Calculated properties

amorphous La2Si2O7, reaction La-O + CH3OH → La-OCH3 + H-O of one molecule with one La-O bond, at one 2.36 Å bond picked for a low transition state, with the attacked La bonded to 6 O, and the leaving O to 1 Si and 2 La at angles of 101° and 165° to the bond, before the molecule comes / r²SCAN+rVV10 (remark: a learned potential made the glass) / Bader effective charge of the La being attacked 2.17 e / net Bader charge on the departing O -1.55 e